Relaxed structures from a DFT study of a neutral Pb atom on Si's site in clean Si(001)-2×1, with its top layer of P

They can include metastable forms and reference structures, such as a clean host or a free molecule. Learned potentials proposed many of the starting structures, and made any amorphous part.

A slab (H32P16PbSi207), relaxed in r2SCAN+rVV10 with the first 64 atoms held:
256
Lattice="15.3748 0 0 0 15.3748 0 0 0 32.5" pbc="T T F"
H 1.133 1.922 6
H 2.711 1.922 6
H 4.977 1.922 6
H 6.554 1.922 6
H 8.82 1.922 6
H 10.398 1.922 6
H 12.664 1.922 6
H 14.242 1.922 6
H 1.133 5.766 6
H 2.711 5.766 6
H 4.977 5.766 6
H 6.554 5.766 6
H 8.82 5.766 6
H 10.398 5.766 6
H 12.664 5.766 6
H 14.242 5.766 6
H 1.133 9.609 6
H 2.711 9.609 6
H 4.977 9.609 6
H 6.554 9.609 6
H 8.82 9.609 6
H 10.398 9.609 6
H 12.664 9.609 6
H 14.242 9.609 6
H 1.133 13.453 6
H 2.711 13.453 6
H 4.977 13.453 6
H 6.554 13.453 6
H 8.82 13.453 6
H 10.398 13.453 6
H 12.664 13.453 6
H 14.242 13.453 6
Si 0 1.922 6.968
Si 3.844 1.922 6.968
Si 7.687 1.922 6.968
Si 11.531 1.922 6.968
Si 0 5.766 6.968
Si 3.844 5.766 6.968
Si 7.687 5.766 6.968
Si 11.531 5.766 6.968
Si 0 9.609 6.968
Si 3.844 9.609 6.968
Si 7.687 9.609 6.968
Si 11.531 9.609 6.968
Si 0 13.453 6.968
Si 3.844 13.453 6.968
Si 7.687 13.453 6.968
Si 11.531 13.453 6.968
Si 0 0 8.327
Si 3.844 0 8.327
Si 7.687 0 8.327
Si 11.531 0 8.327
Si 0 3.844 8.327
Si 3.844 3.844 8.327
Si 7.687 3.844 8.327
Si 11.531 3.844 8.327
Si 0 7.687 8.327
Si 3.844 7.687 8.327
Si 7.687 7.687 8.327
Si 11.531 7.687 8.327
Si 0 11.531 8.327
Si 3.844 11.531 8.327
Si 7.687 11.531 8.327
Si 11.531 11.531 8.327
Si 1.922 0 9.682
Si 5.765 0 9.693
Si 9.61 0 9.683
Si 13.453 0 9.693
Si 1.922 3.844 9.683
Si 5.755 3.827 9.678
Si 9.62 3.827 9.667
Si 13.452 3.845 9.694
Si 1.922 7.687 9.684
Si 5.768 7.687 9.693
Si 9.607 7.687 9.682
Si 13.452 7.687 9.695
Si 1.922 11.531 9.683
Si 5.755 11.547 9.678
Si 9.62 11.548 9.667
Si 13.452 11.53 9.694
Si 1.921 1.922 11.04
Si 9.61 1.918 11.043
Si 5.742 5.742 11.029
Si 9.633 5.741 11.009
Si 1.921 5.765 11.042
Si 1.921 9.609 11.042
Si 5.742 9.633 11.029
Si 9.633 9.634 11.009
Si 1.921 13.453 11.04
Si 9.61 13.457 11.043
Si 5.765 1.918 11.062
Si 13.454 1.922 11.059
Si 13.452 5.766 11.062
Si 13.452 9.609 11.062
Si 5.765 13.457 11.062
Si 13.454 13.453 11.059
Si 7.698 5.598 12.295
Si 7.698 9.777 12.295
Si 0.011 1.922 12.412
Si 3.831 1.92 12.412
Si 7.699 1.897 12.416
Si 11.521 1.92 12.412
Si 0.011 5.766 12.415
Si 3.831 5.762 12.417
Si 11.519 5.763 12.419
Si 0.011 9.609 12.415
Si 3.831 9.613 12.417
Si 11.519 9.612 12.419
Si 0.011 13.453 12.412
Si 3.831 13.455 12.412
Si 7.699 13.478 12.416
Si 11.521 13.455 12.412
Si 0.017 0 13.774
Si 3.825 0 13.776
Si 7.705 0 13.782
Si 11.515 0 13.776
Si 0.018 3.843 13.775
Si 3.822 3.84 13.776
Si 7.705 3.8 13.777
Si 11.518 3.84 13.776
Si 0.018 7.687 13.777
Si 3.778 7.687 13.779
Pb 7.712 7.687 13.793
Si 11.557 7.687 13.783
Si 0.018 11.532 13.775
Si 3.822 11.535 13.776
Si 11.518 11.535 13.776
Si 7.705 11.575 13.777
Si 5.763 0 15.104
Si 13.454 0 15.101
Si 5.761 3.845 15.099
Si 13.456 3.843 15.103
Si 13.477 7.687 15.107
Si 5.761 11.53 15.099
Si 13.456 11.532 15.103
Si 1.921 0 15.174
Si 9.613 0 15.176
Si 1.92 3.843 15.176
Si 9.615 3.845 15.173
Si 1.897 7.687 15.181
Si 5.588 7.687 15.232
Si 1.92 11.532 15.176
Si 9.615 11.53 15.173
Si 9.79 7.687 15.316
Si 5.763 1.924 16.449
Si 13.455 1.921 16.449
Si 5.763 13.451 16.449
Si 13.454 13.454 16.449
Si 5.736 5.738 16.49
Si 13.456 5.762 16.453
Si 5.736 9.636 16.49
Si 13.456 9.613 16.453
Si 1.921 1.921 16.552
Si 9.613 1.923 16.552
Si 9.643 5.736 16.598
Si 1.92 5.762 16.557
Si 1.92 9.613 16.557
Si 9.643 9.638 16.598
Si 1.921 13.454 16.552
Si 9.612 13.451 16.552
Si 3.896 1.922 17.864
Si 7.633 1.923 17.858
Si 11.59 1.921 17.864
Si 15.32 1.921 17.863
Si 3.878 5.743 17.896
Si 11.611 5.743 17.896
Si 7.634 5.768 17.865
Si 15.321 5.762 17.867
Si 3.878 9.632 17.896
Si 7.634 9.607 17.865
Si 11.611 9.632 17.896
Si 15.321 9.613 17.867
Si 3.896 13.453 17.864
Si 7.633 13.452 17.858
Si 11.59 13.453 17.864
Si 15.32 13.454 17.863
Si 3.921 0 19.223
Si 7.609 0 19.219
Si 11.613 0 19.224
Si 15.296 0 19.225
Si 3.908 3.827 19.248
Si 7.61 3.843 19.223
Si 11.627 3.827 19.248
Si 15.295 3.839 19.229
Si 3.918 7.687 19.229
Si 7.61 7.687 19.227
Si 11.617 7.687 19.23
Si 15.296 7.687 19.225
Si 3.908 11.548 19.248
Si 7.61 11.532 19.223
Si 11.627 11.548 19.248
Si 15.295 11.535 19.229
Si 1.921 0 20.424
Si 9.61 0 20.419
Si 1.911 3.834 20.44
Si 9.611 3.841 20.422
Si 1.919 7.687 20.427
Si 9.613 7.687 20.422
Si 1.911 11.541 20.44
Si 9.611 11.534 20.422
Si 5.766 0 20.737
Si 13.455 0 20.745
Si 5.767 3.84 20.742
Si 5.764 7.687 20.741
Si 13.457 7.687 20.747
Si 5.767 11.534 20.743
Si 13.464 3.833 20.759
Si 13.464 11.541 20.759
Si 1.915 1.914 21.722
Si 9.609 1.92 21.708
Si 1.919 5.764 21.712
Si 9.611 5.764 21.706
Si 1.919 9.61 21.713
Si 9.611 9.61 21.706
Si 1.915 13.461 21.722
Si 9.609 13.455 21.708
Si 5.767 1.919 22.162
Si 13.459 1.914 22.176
Si 5.766 5.764 22.16
Si 13.457 5.764 22.167
Si 5.766 9.61 22.16
Si 13.457 9.61 22.167
Si 5.767 13.456 22.162
Si 13.459 13.461 22.176
Si 0.222 1.912 23.296
Si 3.626 1.92 23.278
Si 7.908 1.919 23.275
Si 11.31 1.92 23.276
Si 0.222 5.766 23.284
Si 3.624 5.764 23.275
Si 7.909 5.765 23.272
Si 11.311 5.764 23.274
Si 0.222 9.609 23.284
Si 3.624 9.61 23.275
Si 7.909 9.61 23.272
Si 11.311 9.61 23.274
Si 0.222 13.463 23.296
Si 3.625 13.455 23.278
Si 7.908 13.456 23.275
Si 11.31 13.455 23.276
P 8.46 3.843 24.547
P 10.758 3.843 24.548
P 3.075 7.687 24.549
P 8.459 7.688 24.546
P 10.757 7.688 24.547
P 8.46 11.532 24.547
P 10.758 11.532 24.548
P 0.782 0 24.575
P 3.081 0 24.559
P 8.458 0 24.552
P 10.756 0 24.552
P 0.778 3.843 24.557
P 3.076 3.843 24.55
P 0.777 7.687 24.556
P 0.778 11.532 24.557
P 3.076 11.532 24.55
